Crystal	Space group	Method	Absorption of a small sphere in water (400 to 700 nm) [μm²/μm³]	Absorption of a small sphere in water (700 to 1350 nm) [μm²/μm³]
ZrGeAs	Pnma, #62	r²SCAN	7.9	5.1
Y2Pd9Ag	P4/mmm, #123	r²SCAN	13	7.2
LaCu3Ti4O12	Im-3, #204	r2SCAN+U	2.5	1.5
SrRuN3	P2/m, #10	r²SCAN	15	9.3
BaAu9In2	R-3m	r²SCAN	21	4.6
Ca5Ag4	C2/m, #12	r²SCAN	51	5.2
La3Zn2Ga4	C2/m	r²SCAN	17	7.7
Ca5LaAg6	Cmmm	r²SCAN	41	10
SrEuZrTiO6	F-43m, #216	r²SCAN	0.92	3.0
Th2OsI2	R-3m, #166	r2SCAN+rVV10	8.6	7.4
Sc4Rh2Cu	R-3m, #166	r²SCAN	19	6.2
PdCuAg2	F-43m, #216	r²SCAN	25	5.0
YPt6Ga4	P-6m2, #187	r²SCAN	15	5.5
SrSnS2F	P4/nmm, #129	r²SCAN	12	16
Cu2ZnSi	R3m, #160	r²SCAN	12	2.9
ordered Ta0.8Nb0.2Rh	P4/mmm, #123	r²SCAN	11	6.0
Ag5Al3	Fmm2	r²SCAN	14	2.7
Mg2Cu3Zn	P63/mmc	r²SCAN	18	2.7
Pd12AlSn3	P4/mmm, #123	r²SCAN	13	2.8
CH5S	Cc, #9	r2SCAN+rVV10	33	0.48
LaPd2SnSb	P4/nmm, #129	r²SCAN	20	7.5
TbAl	Pbcm, #57	r²SCAN	17	4.6
MgPtCuZn	I-4m2	r²SCAN	25	2.7
CaZr2Pd3	P4/mmm, #123	r²SCAN	24	7.3
Ac2AgIn3	Cm, #8	r²SCAN	13	4.9
Y4Au3Ga	Pmm2, #25	r²SCAN	29	5.6
In4SnBi	Pmmn	r²SCAN	5.9	1.5
YCoIn4Ga	P4/mmm	r²SCAN	11	4.6
La2Ni2Sb	P4/mbm, #127	r²SCAN	16	4.6
YCuGa2	Cmcm, #63	r²SCAN	20	7.3
Y4InSnN2	P-6m2, #187	r²SCAN	25	5.1
Al2SbO6	P42/mnm, #136	r²SCAN	7.0	11